Calculated properties

When polar orthorhombic HfO2 (space group 29) with cation-site Sc at 6.25% and compensating O vacancies on 1.56% of the O sublattice (cell and ions relaxed to zero stress, single Hf30Sc2O63 SQS cell) is calculated with PBEsol (remark: not checked against measurements), the cell parameter a is 5.221 Å, the lattice constant b is 5.017 Å and the c-axis length is 5.053 Å.
We ran ωB97M-V//ωB97X-D3(BJ) on oxygen atom transfer between WOCl4 and CO to give WCl4 and CO2 in the gas phase (remark: this method missed its lab check on activation energies; a far lower saddle may exist; strong spin-orbit coupling is left out) and found that its ΔH‡(298 K) relative to separated reactants on the triplet surface is 319.4 kJ mol⁻¹.
When the hydrolytic cleavage of Si(OSiH3)2(CH3)-OSiH3 (model cluster for low-k SiOCH) at its Si–O bond with the aid of NH3 in aqueous medium (with 3 extra explicit water molecules and 1 M etchant, via an associative route) is calculated with ωB97M-V/SMD//B3LYP-D4 (remark: this method missed its lab check), the ΔE_elec of the reactant complex vs. separated reactants is -35.0 kJ mol⁻¹, the electronic energy ΔE of transition state 1 (hydrogen transfer and Si–O bond formation) referenced to the free reactants is 2.9 kJ mol⁻¹, the electronic energy of INT (adduct) relative to infinitely separated reactants is -28.0 kJ mol⁻¹, the electronic energy of the second saddle point (Si-O breaking) relative to the separated-reactant asymptote is -6.8 kJ mol⁻¹ and the E_elec(PC) rel. to isolated reactants is -39.6 kJ mol⁻¹.
When one CH4 molecule in hydrogenated amorphous carbon with 36 atomic percent hydrogen (simulated as C96H54) (most favorable site in one cell, center to nearest glass atom 2.79 Å before insertion, shortest contact after insertion 2.20 Å for H–H) is calculated with rev-vdW-DF2 on r²SCAN+rVV10 geometries (remark: not checked against measurements; the glass is a bond-switching model), the incorporation energy E_inc (free-gas reference, negative means bound) is -0.37 eV.
When a neutral Si atom on Al's site in clean AlN(11-20) (1.07 nm² cell) is calculated with RPBE//r²SCAN+rVV10 (remark: r2SCAN+rVV10 missed its lab check; includes a rearrangement of the surface; the reference has a trapped carrier, so it depends on that one's depth), the segregation energy from the fifth atomic layer to the fourth atomic layer (negative if favourable) is -0.20 eV.
When an isolated neutral Mg–La atom pair (zero of energy at infinitely separated atoms, lowest electronic state obtained) is calculated with scalar-relativistic PBE0 (remark: not checked against measurements), the interatomic potential at 0.25 Å is 7182.7 eV, the interatomic potential at 0.3 Å is 4775.2 eV, the interatomic potential at 0.35 Å is 3279.3 eV, the interatomic potential at 0.4 Å is 2298.6 eV, the interatomic potential at 0.45 Å is 1657.9 eV and the interatomic potential at 0.5 Å is 1231.9 eV.
We ran ωB97M-V//ωB97X-D3(BJ) on gaseous Al2Me6 (name: trimethylaluminium dimer) and found that its root-mean-square (RMS) radius of the attached electron's orbital in the structurally rearranged anion is 2.1 Å.
We ran r²SCAN+rVV10 on a free-standing (110) film of 4 cation layers cut from tetragonal (P42/nmc) HfO2 (indexed on a 3.6 × 3.6 × 5.2 Å cell, bare, held to its symmetry) (remark: not checked against measurements; keeps its phase only while its symmetry is held) and found that its surface energy (mean of both faces) is 2.5 J/m2, its energy with respect to the bulk monoclinic (P21/c) phase is 1149.8 meV per cation, its ΔE above the lowest-energy configuration found for the same film is 338 meV per cation and its vacuum-level difference ΔE_vac between the two sides (absolute value) is 0.00 eV.
We ran LAK on r²SCAN geometries on a Zn atom (neighbours O at 1.92, 1.93, 1.94 and 2.28 Å; nearest metal Ga at 2.72 Å; 2.33 Å from the defect) at an O vacancy (charge +1; the missing O was bonded to 1 Ga and 2 Zn; nearest metals Ga at 1.7 Å, Zn at 2.0 Å, Zn at 2.3 Å, Ga at 3.2 Å and Ga at 3.5 Å) in a-Ga-Zn-O (cation ratio Ga:Zn = 1:2) (remark: a learned potential made the glass; this form is never the stable one in HSE06) and found that its l = 0 component of the spin population in the atom's PAW augmentation sphere is -0.002 electrons, its p component of the local spin magnetization in the PAW sphere is 0.000 electrons and its l = 2 spin population in the atom's PAW augmentation sphere is 0.008 electrons.
We ran binary-encounter-Bethe (BEB) theory on Hartree-Fock orbitals with an ωB97M-V threshold on gaseous AsCl2(NEtMe) (name: dichloro(ethylmethylamino)arsine) (remark: not checked against measurements) and found that its total electron-impact ionization cross section at 70 eV is 19.4 Å², its total electron-impact ionization cross section at 100 eV is 18.8 Å², its total electron-impact ionization cross section at 200 eV is 14.8 Å², its total electron-impact ionization cross section at 500 eV is 8.54 Å² and its total electron-impact ionization cross section at 1000 eV is 5.15 Å².
When the gas-phase oxidative addition Rh(hfac)(CO)2 + H2 → RhH2(hfac)(CO)2 (hfac: hexafluoroacetylacetonate) is calculated with ωB97M-V//ωB97X-D3(BJ) (remark: this method missed its lab check on activation energies), the enthalpy of activation at 298 K (singlet pathway, from separated reactants) is 81.7 kJ mol⁻¹.
When a substitutional niobium impurity at the aluminum site in α-aluminum oxide is calculated with r²SCAN with HSE06 band edges, the zero-phonon line (ZPL) for electron capture at q = +2 is 4.34 eV, the Franck–Condon relaxation energy on electron trapping by the +2 charge state is 1.21 eV, the avg. phonon energy (e⁻ capture at q = +2) is 97 meV, the lower bound on the Huang–Rhys factor S for electron capture in charge state +2 is 12.5, the classical barrier for nonradiative electron capture in the +2 charge state is 2.03 eV and the PL band width W(300 K) for electron capture by the +2 state is 0.82 eV.
When the gas-phase dissociation InMe2(OCH2CF3)⁺ → InMe(OCH2CF3)⁺ + CH3 is calculated with ωB97M-V//ωB97X-D3(BJ) (remark: not checked against measurements), the dissociation energy at 0 K is 0.61 eV.
We ran r²SCAN-D4//ωB97X-D3(BJ) on the electron-induced cleavage of a free GaCl3(PH3) molecule into neutral GaCl3, the PH3⁺ fragment ion and 2 outgoing electrons (remark: not checked against measurements) and found that its E_th (thermochemical, 0 K) is 10.40 eV.
When the gas-phase dissociative ionization e⁻ + IrH(PF3)3 → Ir(PF3)3 + H⁺ + 2 e⁻ is calculated with PBE0-D3(BJ)//ωB97X-D3(BJ) (remark: not checked against measurements), the E_th (thermochemical, 0 K) is 17.04 eV.
We ran scalar-relativistic r²SCAN on an isolated neutral Fe–Au atom pair (lowest state found, a positive value means Au is the positive end of the dipole) and found that its net electric dipole at a pair distance of 0.8 Å is 0.98 D, its net electric dipole at a pair distance of 0.9 Å is 1.40 D, its net electric dipole at a pair distance of 1 Å is 1.81 D, its net electric dipole at a pair distance of 1.1 Å is 2.37 D, its net electric dipole at a pair distance of 1.2 Å is 2.71 D and its net electric dipole at a pair distance of 1.3 Å is 1.05 D.
When wurtzite AlN with Lu on 16.7% of the cation sites (stress-free, one quasi-random Al40Lu8N48 cell, uniform polarization reversal through the layered hexagonal structure) is calculated with r2SCAN (remark: the same calculation in r2SCAN+rVV10 missed its lab check; real films switch at far lower fields), the ideal coercive field from the steepest point of the switching energy profile, forward is 26.4 MV/cm and the intrinsic coercive field from the maximum slope of the switching path, backward is 26.2 MV/cm.
We ran rev-vdW-DF2 on r²SCAN+rVV10 geometries on single Cu atom on free-standing monolayer 1H-MoTe2 with a single Mo vacancy (remark: the same calculation in r2SCAN+rVV10 missed its lab check) and found that its binding energy at the most stable site, relative to the free atom (positive = bound) is 4.11 eV and its most favorable site energy, adatom on the perfect sheet as reference is -2.80 eV.
We ran transition-state theory with Eckart tunneling on PBE0-D3(BJ)//ωB97X-D3(BJ) on the gas-phase oxidative addition CuCl + CH4 → CuH(CH3)Cl (remark: the same calculation in ωB97M-V missed its lab check on rates; needs a change of spin, so may be far slower; may be far slower at low pressure; a path in another spin may be far faster) and found that its log10 of the triplet-channel high-pressure limiting rate coefficient in cm³ molecule⁻¹ s⁻¹ at 100 °C is -54.9, its log10 of the triplet-channel high-pressure limiting rate coefficient in cm³ molecule⁻¹ s⁻¹ at 200 °C is -45.5, its log10 of the triplet-channel high-pressure limiting rate coefficient in cm³ molecule⁻¹ s⁻¹ at 300 °C is -39.3 and its log10 of the triplet-channel high-pressure limiting rate coefficient in cm³ molecule⁻¹ s⁻¹ at 400 °C is -34.9.
When fluorine hopping between interstitial positions in aluminum (Fm-3m, No. 225) (HF/H2 atmosphere at 1 bar per gas, treated as a dilute solid solution with no compound precipitation) is calculated with r²SCAN + harmonic transition-state theory (remark: not checked against measurements), the log₁₀[Φ/(atoms m⁻¹ s⁻¹)] at 100 °C is 2.0, the log₁₀[Φ/(atoms m⁻¹ s⁻¹)] at 400 °C is 9.2 and the log₁₀[Φ/(atoms m⁻¹ s⁻¹)] at 800 °C is 12.6.
When a Ga atom (bonded to 4 O; to 5 O without the defect; 3.77 Å from the defect) at an O vacancy holding one H (charge -1; as H on metal; the missing O was bonded to 1 In and 3 Zn; nearest metals In at 1.4 Å, Zn at 2.2 Å, Zn at 2.4 Å, Zn at 3.0 Å and In at 3.2 Å) in amorphous InGaZnO4 is calculated with r2SCAN (remark: such values missed their lab check; a learned potential made the glass; metals trap two of the electrons, and in HSE06 such forms are almost never as stable as charge +1; includes a lasting rearrangement of the glass), the C_Q(⁷¹Ga) is 27.4 MHz and the quadrupolar asymmetry is 0.22.
When interstitial N in As2Se3 (C2/m) is calculated with r²SCAN+rVV10 (remark: a lower state may be missing; the spin is unsure; this charge state isn't settled), the N local moment for q = 0 (PAW sphere) is 0.04 μ_B.
We ran r2SCAN on an In atom (bonded to 5 O; 3.13 Å from the defect) at interstitial H (charge +1; as a hydroxyl; nearest metals Ga at 2.3 Å, Ga at 2.5 Å, In at 2.7 Å, In at 3.1 Å and In at 3.3 Å) in a-In-Ga-O (cation ratio In:Ga = 2:1) (remark: such values missed their lab check, which had only other elements; a learned potential made the glass; includes a lasting rearrangement of the glass) and found that its QCC C_Q for In-115 is 135 MHz and its quadrupolar asymmetry is 0.51.
We ran r²SCAN + SOC + Boltzmann transport with a constant mean free path on CrB-type zirconium monosilicide (r2SCAN-optimized geometry with lattice parameters c < a < b) (remark: the same calculation in r2SCAN missed its lab check) and found that its apparent carrier density 1/(e·abs(⟨R_H⟩)) at 295 K is 0.606 ×10²² cm⁻³ and its μ_Hall/ℓ (T = 295 K, MFP ℓ in nm) is 4.34 cm² V⁻¹ s⁻¹.
When the reaction N-H* + Ru(EtCp)2 → N-Ru(EtCp)* + EtCpH (Ru(EtCp)2 = bis(ethylcyclopentadienyl)ruthenium) at a full inhibitor layer of butylamine (bound by BuNH2 → C4H11N*; 1.7 per nm²) on amorphous Si3N4 with 4.3 NH2 and 4.3 NH per nm² (1.16 nm² cell) is calculated with ωB97M-V//r²SCAN+rVV10 (remark: not checked against measurements; its edge-sharing tetrahedra may be unusually reactive; one patch of a glass that a learned potential made; the slab has a lower form), the ΔE_r for forming the adsorbed products from the non-interacting reactants is 1.22 eV and the reaction energy including product desorption, relative to the separated reactants is 1.94 eV.
We ran r2SCAN on Ga-site Si at the (11-20) prism-plane stacking fault in gallium(III) nitride (P6_3mc, No. 186) (R = 1/2[1-101], q = +1) and found that its QTAIM charge of Si in the site adjacent to the fault plane is 3.12 e, its d_NN(Si), site closest to fault plane is 1.766 Å, its net atomic charge of Si from Bader analysis, far from the fault is 3.14 e and its shortest interatomic distance to Si at a site far from the fault is 1.78 Å.
We ran HSE06-D3(BJ)//r²SCAN+rVV10 on a neutral Sn atom on Si's site in (001)-oriented silicon with a chemisorbed hydrogen adlayer (2×1 reconstruction) (A_cell = 2.36 nm²) (remark: r2SCAN+rVV10 missed its lab check) and found that its segregation energy from the ninth atomic layer to the top atomic layer (negative if favourable) is -0.07 eV, its segregation energy from the ninth atomic layer to the second atomic layer (negative if favourable) is -0.12 eV, its segregation energy from the ninth atomic layer to the third atomic layer (between the dimer rows) (negative if favourable) is -0.24 eV, its segregation energy from the ninth atomic layer to the third atomic layer (under a dimer row) (negative if favourable) is 0.14 eV, its segregation energy from the ninth atomic layer to the fourth atomic layer (between the dimer rows) (negative if favourable) is -0.19 eV and its segregation energy from the ninth atomic layer to the fourth atomic layer (under a dimer row) (negative if favourable) is 0.20 eV.
We ran HSE06 on r²SCAN geometries on an O atom (neighbours Ga at 1.96 Å (which has 5 O), Zn at 1.97 Å (4 O), Zn at 1.98 Å (5 O), Zn at 2.06 Å (4 O); 3.55 Å from the defect) at an O vacancy (charge 0; the missing O was bonded to 1 In, 1 Ga and 2 Zn; nearest metals Ga at 1.4 Å, Zn at 1.4 Å, In at 2.5 Å, Zn at 2.7 Å and Zn at 3.4 Å) in amorphous oxide with a metal composition of In:Ga:Zn = 1:3:2 (remark: such values missed their lab check; a learned potential made the glass) and found that its oxygen-17 quadrupolar coupling C_Q is 2.97 MHz and its quadrupolar asymmetry is 0.16.
When an N vacancy near the interface, SiO2 on Si3N4 (1.1 Å from interface 1 in a-SiO2, coordinated by 3 Si) is calculated with r2SCAN (remark: one site in one model; shallow levels aren't counted; the defect moves or rebonds away from this site; probably a metastable form), the most stable defect charge state with the Fermi energy at the amorphous Si3N4 valence-band edge is 1 e and the q(E_F = E_CBM), a-Si3N4 is -1 e.
When an O atom (bonded to 3 In and 1 Zn at 1.94 to 2.38 Å) in amorphous In-Ga-Zn oxide (In:Ga:Zn = 2:1:3) (defect-free, quenched sample 2) is calculated with r²SCAN with semicore states (remark: such values missed their lab check; a learned potential made the glass), the oxygen-17 quadrupolar coupling C_Q is 4.55 MHz.
We ran r2SCAN on antipolar orthorhombic (Pbca) ZrO2 with Si on 3.12% of cation sites and uncompensated O vacancies on 3.12% of O sites (cell and ions relaxed to zero stress, single Zr31SiO62 SQS cell) (remark: not checked against measurements) and found that its shortest edge length of the pseudo-cubic unit cell is 5.031 Å, its second-longest pseudocubic lattice parameter is 5.106 Å and its longest edge of the pseudocubic cell is 5.274 Å.
When the band of the Ge-S stretch of SH bonded to Ge (one mode per cell) at the reacting site after the step H2S(g) → SH* + H* (at two bonded surface atoms (bare Ge and bare Ge)) on otherwise H-passivated (110) surface of Ge (1.4 nm² per periodic cell) is calculated with PBEsol (remark: the product may have lower forms), the ν̃_harm is 361 1/cm.